{"compound": "a-In–Ga–Zn–O with cation ratio In:Ga:Zn = 4:1:1", "system": "O atom (neighbours Ga at 1.87 Å (which has 4 O), Ga at 1.88 Å (3 O), In at 2.15 Å (5 O); 3.97 Å from the defect) at an O vacancy holding one H (charge 0; as H on metal; the missing O was bonded to 3 In and 1 Ga; nearest metals In at 2.1 Å, In at 2.4 Å, Ga at 2.6 Å, In at 3.0 Å and In at 3.0 Å)", "method": "HSE06 on r²SCAN geometries", "remark": "a learned potential made the glass; this form is never the stable one in HSE06", "local s spin magnetization inside the PAW sphere [electrons]": 0.005, "p component of the local spin magnetization in the PAW sphere [electrons]": 0.052}
{"compound": "InGaZnO₄ in a low-density amorphous state at 4.75 g/cm³", "system": "In atom (neighbours O at 2.07, 2.16, 2.16, 2.25 and 2.25 Å; nearest metal Ga at 2.97 Å; 2.15 Å from the defect) at an O vacancy (charge +1; the missing O was bonded to 3 In; nearest metals In at 1.8 Å, In at 2.0 Å, In at 2.2 Å, Zn at 3.2 Å and Zn at 3.4 Å)", "method": "HSE06 on r²SCAN geometries", "remark": "a learned potential made the glass; this form is never the stable one in HSE06", "local s spin magnetization inside the PAW sphere [electrons]": 0.005, "p component of the local spin magnetization in the PAW sphere [electrons]": 0.003, "d spin density integrated over the atom's PAW sphere [electrons]": 0.004}
{"compound": "a-In–Ga–Zn–O with cation ratio In:Ga:Zn = 1:3:2", "system": "O atom (neighbours Ga at 1.88 Å (which has 4 O), Zn at 1.95 Å (4 O), Zn at 2.13 Å (5 O), Zn at 2.25 Å (5 O); 2.31 Å from the defect) at interstitial H (charge 0; as H on metal; nearest metals Zn at 1.7 Å, Ga at 2.8 Å, Ga at 2.8 Å, Zn at 3.0 Å and Zn at 3.1 Å)", "method": "r2SCAN meta-GGA", "remark": "a learned potential made the glass; the structure isn't a minimum in HSE06; this form is never the stable one in HSE06", "local s spin magnetization inside the PAW sphere [electrons]": 0.007, "p component of the local spin magnetization in the PAW sphere [electrons]": 0.144}
{"compound": "a-In–Ga–Zn–O with cation ratio In:Ga:Zn = 1:2:1", "system": "Ga atom (neighbours O at 1.87, 1.88, 1.89, 1.94 and 2.11 Å; nearest metal Ga at 2.92 Å; 3.05 Å from the defect) at interstitial H (charge 0; as H on metal; nearest metals Ga at 1.7 Å, Ga at 2.7 Å, In at 2.9 Å, Ga at 3.0 Å and Ga at 3.1 Å)", "method": "HSE06 on r²SCAN geometries", "remark": "a learned potential made the glass; this form is never the stable one in HSE06", "local s spin magnetization inside the PAW sphere [electrons]": 0.000, "p component of the local spin magnetization in the PAW sphere [electrons]": -0.001, "d spin density integrated over the atom's PAW sphere [electrons]": 0.000}
{"compound": "a-In–Ga–Zn–O with cation ratio In:Ga:Zn = 3:1:1", "system": "Zn atom (neighbours O at 1.92, 1.96, 2.08, 2.08 and 2.19 Å; nearest metal Zn at 2.61 Å; 3.9 Å from the defect) at interstitial H (charge 0; as H on metal; nearest metals In at 1.9 Å, Ga at 2.0 Å, Zn at 2.4 Å, In at 3.5 Å and Zn at 3.6 Å)", "method": "r2SCAN meta-GGA", "remark": "a learned potential made the glass; the structure isn't a minimum in HSE06; this form is never the stable one in HSE06", "local s spin magnetization inside the PAW sphere [electrons]": -0.005, "p component of the local spin magnetization in the PAW sphere [electrons]": 0.001, "d spin density integrated over the atom's PAW sphere [electrons]": 0.023}
{"compound": "indium zinc oxide (amorphous, 1 In per 5 Zn)", "system": "Zn atom (neighbours O at 1.93, 1.96, 1.97 and 2.02 Å; nearest metal Zn at 2.97 Å; 2.41 Å from the defect) at interstitial H (charge 0; as H on metal; nearest metals Zn at 1.7 Å, Zn at 1.7 Å, Zn at 2.4 Å, Zn at 2.5 Å and Zn at 2.9 Å)", "method": "HSE06 on r²SCAN geometries", "remark": "a learned potential made the glass; the structure isn't a minimum in HSE06; this form is never the stable one in HSE06", "local s spin magnetization inside the PAW sphere [electrons]": -0.003, "p component of the local spin magnetization in the PAW sphere [electrons]": -0.003, "d spin density integrated over the atom's PAW sphere [electrons]": 0.006}
{"compound": "amorphous In-Zn oxide (In:Zn = 1:3)", "system": "O atom (neighbours Zn at 2.01 Å (which has 4 O), Zn at 2.03 Å (4 O), Zn at 2.06 Å (5 O), In at 2.24 Å (4 O), Zn at 2.29 Å (5 O); 3.38 Å from the defect) at an O vacancy (charge +1; the missing O was bonded to 2 In and 2 Zn; nearest metals In at 1.8 Å, Zn at 2.3 Å, In at 2.6 Å, Zn at 3.2 Å and Zn at 3.3 Å)", "method": "HSE06 on r²SCAN geometries", "remark": "a learned potential made the glass; it may ionize in a larger cell; this form is never the stable one in HSE06", "local s spin magnetization inside the PAW sphere [electrons]": 0.005, "p component of the local spin magnetization in the PAW sphere [electrons]": 0.036}
{"compound": "gallium zinc oxide (amorphous, 1 Ga per 1 Zn)", "system": "Zn atom (neighbours O at 1.90, 1.98 and 1.99 Å; nearest metal Zn at 2.91 Å; 1.93 Å from the defect) with the most spin in its sphere at an O vacancy (charge +1; the missing O was bonded to 1 Ga and 2 Zn; nearest metals Ga at 1.6 Å, Zn at 1.9 Å, Zn at 1.9 Å, Zn at 3.4 Å and Zn at 3.5 Å)", "method": "LAK on r²SCAN geometries", "remark": "a learned potential made the glass; this form is never the stable one in HSE06", "local s spin magnetization inside the PAW sphere [electrons]": 0.055, "p component of the local spin magnetization in the PAW sphere [electrons]": 0.054, "d spin density integrated over the atom's PAW sphere [electrons]": 0.004}
{"compound": "indium gallium oxide (amorphous, 1 In per 1 Ga)", "system": "Ga atom (neighbours O at 1.83, 1.84 and 1.92 Å; nearest metal Ga at 3.22 Å; 1.9 Å from the defect) with the most spin in its sphere at an O vacancy (charge +1; the missing O was bonded to 3 Ga; nearest metals Ga at 1.9 Å, Ga at 2.2 Å, Ga at 2.2 Å, Ga at 3.3 Å and In at 3.3 Å)", "method": "LAK on r²SCAN geometries", "remark": "a learned potential made the glass; it may ionize in a larger cell; this form is never the stable one in HSE06", "local s spin magnetization inside the PAW sphere [electrons]": 0.098, "p component of the local spin magnetization in the PAW sphere [electrons]": 0.083, "d spin density integrated over the atom's PAW sphere [electrons]": 0.007}
{"compound": "a-In–Ga–Zn–O with cation ratio In:Ga:Zn = 1:4:1", "system": "Ga atom (neighbours O at 1.86, 1.92, 1.95, 1.99 and 2.02 Å; nearest metal Ga at 2.83 Å; 2.03 Å from the defect) at an O vacancy (charge +1; the missing O was bonded to 3 Ga; nearest metals Ga at 1.7 Å, Ga at 2.0 Å, Ga at 2.1 Å, Ga at 2.8 Å and Ga at 3.4 Å)", "method": "LAK on r²SCAN geometries", "remark": "a learned potential made the glass; this form is never the stable one in HSE06", "local s spin magnetization inside the PAW sphere [electrons]": 0.003, "p component of the local spin magnetization in the PAW sphere [electrons]": 0.005, "d spin density integrated over the atom's PAW sphere [electrons]": 0.007}
{"compound": "gallium zinc oxide (amorphous, 1 Ga per 2 Zn)", "system": "Zn atom (neighbours O at 2.00, 2.00, 2.02 and 2.36 Å; nearest metal Zn at 2.73 Å; 2.25 Å from the defect) with the most spin in its sphere at an O vacancy (charge +1; the missing O was bonded to 4 Zn; nearest metals Zn at 1.8 Å, Zn at 2.2 Å, Zn at 2.2 Å, Zn at 2.5 Å and Zn at 3.3 Å)", "method": "r2SCAN meta-GGA", "remark": "a learned potential made the glass; it may ionize in a larger cell; this form is never the stable one in HSE06", "local s spin magnetization inside the PAW sphere [electrons]": 0.043, "p component of the local spin magnetization in the PAW sphere [electrons]": 0.023, "d spin density integrated over the atom's PAW sphere [electrons]": 0.011}
{"compound": "indium zinc oxide (amorphous, 1 In per 1 Zn)", "system": "H atom (neighbours Zn at 1.82 Å (which has 4 O), Zn at 1.82 Å (4 O); nearest O at 2.35 and 2.65 Å) at interstitial H (charge 0; as H on metal; nearest metals Zn at 1.8 Å, Zn at 1.8 Å, Zn at 2.9 Å, Zn at 3.1 Å and In at 3.6 Å)", "method": "HSE06 on r²SCAN geometries", "remark": "a learned potential made the glass; this form is never the stable one in HSE06", "local s spin magnetization inside the PAW sphere [electrons]": 0.223}